DFT results

Compound	Case	Theory	Remark	Result
polar orthorhombic ZrO2 (space group 29) with a cation-site Ti fraction of 6.25%	film orientation (001), biaxial strain +3%, one Zr30Ti2O64 SQS, switching path: uniform, via Pbcm, oxygen through the cation planes	DFT (PBEsol)	not checked against measurements	polarization reversal barrier 153.8 meV per formula unit; ΔE between final and initial polarization states, E_final − E_initial, with dopants kept on their original sites 0.2 meV per formula unit; spontaneous polarization P_s (half the switched charge along c) 78.0 μC/cm²
Hf0.5Zr0.5O2:Ca (Pca2₁, 3.12% cation-site substitution, 1.56% of O sites vacant for charge balance)	-3% biaxially strained (111) film, disorder represented by a single Zr16Hf15CaO63 SQS, concerted polarization flip along the tetragonal pathway	r2SCAN+rVV10	not checked against measurements	polarization reversal barrier 36.6 meV per formula unit; ΔE between final and initial polarization states, E_final − E_initial, with dopants kept on their original sites 28.0 meV per formula unit; spontaneous polarization P_s (half the switched charge along c) 51.9 μC/cm²; P_s along the film normal 31.3 μC/cm²
Pca21-phase HfO2 in which Zr fills adjacent cation planes normal to a in turn, on 50% of the cation sites	free of stress, Hf16Zr16O64 per cell, easiest unconstrained route found for 180° polarization switching in 32 formula units	DFT (PBEsol)	not checked against measurements	polarization reversal barrier 55.2 meV per formula unit
HfO2:In (Pca2₁, 12.5% cation-site substitution, 3.12% of O sites vacant for charge balance)	fully relaxed, one Hf28In4O62 SQS, lowest unconstrained polarization switching pathway found for 32 f.u.	HSE06 on r2SCAN+rVV10 geometries	not checked against measurements; the saddle is unconfirmed; may be too low	polarization reversal barrier 41.9 meV per formula unit
polar Pca2₁ ZrO2 with cation-site fractions of 6.25% In and 6.25% Ta	zero stress, single Zr28In2Ta2O64 SQS cell, homogeneous polarization switching with polar and spacer layers interchanged	r2SCAN+rVV10	not checked against measurements; another path to the same state is lower	polarization reversal barrier 86.8 meV per formula unit
polar orthorhombic (Pca21) ZrO2 with Ba on 3.12% of the cation sites and compensating vacancies on 1.56% of the O sites	(001) film at +2% biaxial strain, one quasi-random Zr31BaO63 cell, lowest unconstrained path found for polarization reversal in 32 formula units	HSE06 on r2SCAN+rVV10 geometries	not checked against measurements; the path passes a structure below both polar states; its saddle is one of uniform reversal	polarization reversal barrier 12.4 meV per formula unit
polar orthorhombic (Pca21) Hf0.5Zr0.5O2 with Sc on 3.12% of the cation sites and Ta on 3.12% of the cation sites	stress-free, one quasi-random Hf15Zr15ScTaO64 cell, uniform polarization reversal with oxygen crossing the cation planes, through Pbcm	HSE06 on r2SCAN+rVV10 geometries	not checked against measurements	polarization reversal barrier 180.9 meV per formula unit
wurtzite Al0.67Sc0.33N with Gd on 16.7% of the cation sites	stress-free, one quasi-random Al24Sc16Gd8N48 cell, lowest unconstrained path found for polarization reversal in 48 formula units	r2SCAN+rVV10	not checked against measurements	polarization reversal barrier 44.5 meV per formula unit